Simulation summary

AlN(0001) terminated by OH on 75 % and H2O on 25 % of the top-layer Al atoms, recoil ejection of H from the surface, primary knock-on atom H in the topmost position, 1 H–O bond to the slab, directed along the normal toward vacuum, 1.00 nm² cell, 0 K by r²SCAN molecular dynamics (remark: not checked against measurements) -> outward kinetic energy left to the H once it has escaped (estimated after a recoil of 6.205 eV) 0.22 eV, outward kinetic energy left to the H once it has escaped (estimated after a recoil of 7.776 eV) 1.98 eV
wurtzite-type Al0.86Sc0.14N(0001) capacitor with Nb-terminated NbN(111) electrodes at zero bias, film thickness 8 cation planes, less abundant cation ordered in zigzag chains, rock-salt-structured NbN strained in-plane to match the film, atomically sharp interfaces, single-domain state by PBEsol on r²SCAN+rVV10 geometries (remark: the same calculation in r2SCAN+rVV10 missed its lab check; includes any change in the interface's bonding) -> change in the electron barrier on polarization switching (pointing away from the electrode minus toward it) -0.90 eV